Simulation summary

We ran r2SCAN meta-GGA on interstitially incorporated Li in amorphous Ta₅₀C₂₅N₂₅ (inserted into the largest voids, then relaxed, average over sites) (remark: a learned potential made the glass) and found that its Bader partial charge of lithium at rest, not at the saddle point is 0.85 e, its Bader atomic volume of Li in the relaxed resting position is 2.8 Å^3, its local magnetic moment of Li in the relaxed position is 0 Bohr magnetons and its equilibrium distance between Li and the closest atom is 1.99 Å.
When migration of the Li interstitial in Nb₄N₃ [I4/mmm] is calculated with r2SCAN meta-GGA, the Q_Bader(Li), lowest-energy state is 0.72 e, the magnetic moment of the lithium atom in the minimum-energy configuration is 0 Bohr magnetons, the ground-state relaxation volume is 7.1 Å^3 and the minimum Li-Nb distance in the ground state is 2.26 Å.
We ran r2SCAN meta-GGA on vacancy-mediated Li diffusion in TaN [P6̄m2] (Ta-site substitutional–vacancy pair, vacancy also on the Ta site) (remark: a structure wasn't relaxed in its final electronic state) and found that its Q_Bader(Li), lowest-energy state is 0.88 e, its magnetic moment of the lithium atom in the minimum-energy configuration is 0.01 Bohr magnetons, its ground-state relaxation volume is -6.7 Å^3, its minimum Li-N distance in the ground state is 2.19 Å and its minimum Li-Ta distance in the ground state is 2.72 Å.
We ran r2SCAN meta-GGA on migration of the Li interstitial in W [Pm3̄n] and found that its q_Bader(Li) at the transition state is 0.74 e, its m_Li at the TS is 0 Bohr magnetons, its relaxation volume at the saddle point is 10.3 Å^3 and its d_min(Li-W) at the TS is 2.01 Å.
When migration of the Li interstitial in Nb₂N [P3̄1m] is calculated with r2SCAN meta-GGA, the q_Bader(Li) at the transition state is 0.74 e, the m_Li at the TS is 0 Bohr magnetons, the relaxation volume at the saddle point is 9.1 Å^3, the d_min(Li-Nb) at the TS is 2.05 Å and the d_min(Li-N) at the TS is 2.61 Å.
When a Zn vacancy defect adjacent to Li on the Zn site (Vac_Zn–Li_Zn) in ZnSe (charge -1, atom: Li with 4 Se at 2.44 to 3.13 Å, part of the defect) is calculated with r2SCAN meta-GGA, the ground-state Bader charge of Li is 0.86 e.